Simulation summary

F on O's site in amorphous InGaZnO4 of low density (5.24 g/cm³), mean over sites / DD-PBE0 (remark: a learned potential made the glass; not checked against measurements) / V_O filling energy per ½F2 (charge 0 vacant, +1 occupied, εF at the CBM, negative if energy is released): -3.81 eV / V_O filling energy per ½F2 (charge +2 vacant, +1 occupied, εF at the CBM, negative if energy is released): -5.24 eV